Formula & Symmetry & Case & Functional & Remark & Magnetization M [μ_B/atom] \\
\hline
Co5Ge2Si3 & P4/mmm & +0.75% biaxial strain in the (001) plane & DFT (PBEsol) & - & 0.3 \\
lanthanum titanium aluminum oxide (LaTiAl$_2$O$_6$) & #121 & at 1.5 gigapascals & DFT (PBEsol) & - & 0.1 \\
CuAlCr4S8 & F-43m & at 12 GPa & hybrid DFT (HSE06) & - & 0.9 \\
Ir-Ni-Cu compound IrNi$_2$Cu & #123 & - & optB88-vdW & - & 0.4 \\
manganese platinum fluoride (MnPtF$_6$) & #148 & - & DFT (PBE) & not the ground state & 0.6 \\
1T-VS$_2$ & #164 & keeping the CrS$_2$ lattice & DFT (PBE) & - & 0.3 \\
titanium tantalum oxide (TiTaO$_4$) & #30 & keeping the ScTaO$_4$ lattice & hybrid DFT (HSE06) & - & 0.2 \\
Gd-Co-Ga compound GdCoGa$_4$ & #63 & - & PBE+U & - & 0.0 \\